{"formula": "Ta3FeS6", "sg": "P6322, No. 182", "case": "cobalt on the iron site, 1 in 4", "xc": "r²SCAN", "remark": "doubtful: the cell isn't fully relaxed", "density of states N(E) averaged over approximately EF ± 0.4 eV [states/eV per atom]": 0.329, "spin polarization near the Fermi level [%]": 13.32, "total spin moment per cell [Bohr magnetons]": 8.258, "highest spin magnetic moment among all atomic sites [Bohr magnetons]": 3.144}
{"formula": "ordered Cd0.6Zn0.4Te (010)", "sg": "Cm, No. 8", "case": "8.9 Å film", "xc": "HSE06", "surface formation energy [J m-2]": 0.2}
{"formula": "rutile VO2", "sg": "P42/mnm", "case": "Lu substituting for V, 1 in 8", "xc": "r2SCAN-L", "remark": "doubtful: it includes the strain energy of another functional's geometry", "energy of substitution [eV]": -1.8}
{"formula": "Fe7Co (11-20)", "sg": "P-6m2, No. 187", "case": "6.1 Å film", "xc": "PBEsol", "remark": "doubtful", "density of states N(E) averaged over approximately EF ± 0.2 eV [states/eV per atom]": 1.215, "spin polarization near the Fermi level [%]": 2.81, "highest spin magnetic moment among all atomic sites [Bohr magnetons]": 2.643}